Calculated properties

Mn₂Ti₃O₈ (C2/m, monoclinic)
functional: PBEsol+DMFT
remark: not the ground state
max. long-lived d moment (PM state): 4.837 μ_B
maximum equal-time d-shell moment: 4.853 μ_B

CrTi₃C₃N (Cm, monoclinic), neutral nitrogen-site vacancy (VN), 32-atom host supercell
functional: PBEsol+DMFT
max. long-lived d moment (PM state): 1.241 μ_B
maximum equal-time d-shell moment: 2.218 μ_B

Co₂Si₃ (P-3m1, trigonal), (0001) slab, 4.6 Å thick layer
functional: PBEsol+DMFT
max. long-lived d moment (PM state): 0.152 μ_B
maximum equal-time d-shell moment: 1.329 μ_B
quasiparticle mass enhancement: 1.243

MnFe5Ni6 (P4/mmm)
functional: PBEsol+DMFT
max. long-lived d moment (PM state): 2.384 μ_B
maximum equal-time d-shell moment: 2.904 μ_B

Ti₄CoAg₃ (P4/mmm, tetragonal)
functional: PBEsol+DMFT
max. long-lived d moment (PM state): 0.590 μ_B
maximum equal-time d-shell moment: 1.785 μ_B
quasiparticle mass enhancement: 1.501

WFePt₂ (P4/mmm, tetragonal), (110) slab, 5.8 Å thick layer
functional: PBEsol+DMFT
max. long-lived d moment (PM state): 2.868 μ_B
maximum equal-time d-shell moment: 2.975 μ_B

Zr3CrAl2C2 (P3m1)
functional: PBEsol+DMFT
max. long-lived d moment (PM state): 1.057 μ_B
maximum equal-time d-shell moment: 2.253 μ_B

Fe4InAl3 (Pmmm)
functional: PBEsol+DMFT
max. long-lived d moment (PM state): 0.744 μ_B
maximum equal-time d-shell moment: 1.803 μ_B
quasiparticle mass enhancement: 1.891

Heusler ScNi₂Ga
functional: PBEsol+DMFT
max. long-lived d moment (PM state): 0.081 μ_B
maximum equal-time d-shell moment: 1.001 μ_B
quasiparticle mass enhancement: 1.266

Mn2ZnGa (P4/mmm), neutral Ga vacancy, 32-atom cell
functional: PBEsol+DMFT
max. long-lived d moment (PM state): 3.191 μ_B
maximum equal-time d-shell moment: 3.407 μ_B

GdCoC (P42/mmc), N substituting for C, 1 in 8
functional: PBEsol+DMFT
max. long-lived d moment (PM state): 0.677 μ_B
maximum equal-time d-shell moment: 1.563 μ_B

YMn₂Ge₂ (I4/mmm, tetragonal), (100) slab, 5.8 Å thick layer
functional: PBEsol+DMFT
max. long-lived d moment (PM state): 3.023 μ_B
maximum equal-time d-shell moment: 3.281 μ_B

Ni2InTaO6 (R3), N substituting for O (site 1 of 2), 1 in 24
functional: PBEsol+DMFT
max. long-lived d moment (PM state): 1.873 μ_B
maximum equal-time d-shell moment: 1.911 μ_B

Fe8Al3 (R-3m), (10-11) surface, 6.9 Å film
functional: PBEsol+DMFT
max. long-lived d moment (PM state): 2.467 μ_B
maximum equal-time d-shell moment: 2.708 μ_B

Fe8Zn (I4/mmm), neutral Fe vacancy (14-fold site), 27-atom cell
functional: PBEsol+DMFT
max. long-lived d moment (PM state): 1.988 μ_B
maximum equal-time d-shell moment: 2.461 μ_B

MoSn₄S₁₀ (C2/m, monoclinic)
functional: PBEsol+DMFT
max. long-lived d moment (PM state): 1.437 μ_B
maximum equal-time d-shell moment: 2.186 μ_B

L12 Fe₃Ga (Pm-3m, cubic), beryllium-for-iron substitution (BeFe), 8.33% Be-doped
functional: PBEsol+DMFT
max. long-lived d moment (PM state): 1.698 μ_B
maximum equal-time d-shell moment: 2.280 μ_B

TaFeCo₄ (F-43m, cubic)
functional: PBEsol+DMFT
max. long-lived d moment (PM state): 2.324 μ_B
maximum equal-time d-shell moment: 2.619 μ_B

ZrNbNiP (P2₁/m, monoclinic), (010) slab, 3.6 Å thick layer
functional: PBEsol+DMFT
max. long-lived d moment (PM state): 0.142 μ_B
maximum equal-time d-shell moment: 1.774 μ_B
quasiparticle mass enhancement: 1.135

Hf2VN3 (P-3m1), Ti substituting for V, 1 in 4
functional: PBEsol+DMFT
max. long-lived d moment (PM state): 1.425 μ_B
maximum equal-time d-shell moment: 2.169 μ_B

Fe3Co3Ni (I4mm), (110) surface, 3.5 Å film
functional: PBEsol+DMFT
max. long-lived d moment (PM state): 2.736 μ_B
maximum equal-time d-shell moment: 2.876 μ_B

Co₂PdNi₄ (R3m, rhombohedral), (11-20) slab, 3.8 Å thick layer
functional: PBEsol+DMFT
max. long-lived d moment (PM state): 1.610 μ_B
maximum equal-time d-shell moment: 1.884 μ_B
quasiparticle mass enhancement: 4.091

CrPt6In (P4/mmm)
functional: PBEsol+DMFT
max. long-lived d moment (PM state): 3.464 μ_B
maximum equal-time d-shell moment: 3.725 μ_B

dicobalt boride (Co₂B) (I4/mcm, tetragonal), fluorine-for-boron substitution (FB), 1 out of 8
functional: PBEsol+DMFT
max. long-lived d moment (PM state): 0.731 μ_B
maximum equal-time d-shell moment: 1.589 μ_B